Calculated properties

Sr2MgPd3Sb4 (space group P-4m2) / r2SCAN meta-GGA / formation energy -0.82 eV atom⁻¹
NaCaGeBr5 (space group C2/c, #15) / r2SCAN+rVV10 / formation energy -1.45 eV atom⁻¹
Y4ZnSeS2 (space group P2/m, #10) / r2SCAN meta-GGA / formation energy -1.72 eV atom⁻¹
La4Zn2Al (space group R-3m, #166) / r2SCAN meta-GGA / formation energy -0.24 eV atom⁻¹
Sr2Ag3In4Al (space group P-4m2, #115) / r2SCAN meta-GGA / formation energy -0.34 eV atom⁻¹
Er2Mo2C3 (space group C2/m) / r2SCAN meta-GGA / formation energy -0.46 eV atom⁻¹
BaNiRhCu (space group R3m, #160) / r2SCAN meta-GGA / formation energy -0.10 eV atom⁻¹
Mg4PdAg2Au (space group R-3m) / r2SCAN meta-GGA / formation energy -0.45 eV atom⁻¹
RhPd4 (space group R-3m, #166) / r2SCAN meta-GGA / formation energy 0.03 eV atom⁻¹
Pd8AgSe2 (space group Cm, #8) / r2SCAN meta-GGA / formation energy -0.12 eV atom⁻¹
Rb3KCr2Cl9 (space group P-3m1) / r2SCAN+U+rVV10 / formation energy -1.85 eV atom⁻¹
ScMgIn6 (space group P4/mmm, #123) / r2SCAN meta-GGA / formation energy -0.20 eV atom⁻¹
ZrNiIn5 (space group P4/mmm, #123) / r2SCAN meta-GGA / formation energy -0.23 eV atom⁻¹
CaSiP2 (space group I-42d) / r2SCAN meta-GGA / formation energy -0.80 eV atom⁻¹
K3TmSi2O7 (space group P6_3/mcm, #193) / r2SCAN meta-GGA / formation energy -2.97 eV atom⁻¹
BiCrBO5 (space group C2/c, #15) / r2SCAN+U / formation energy -1.99 eV atom⁻¹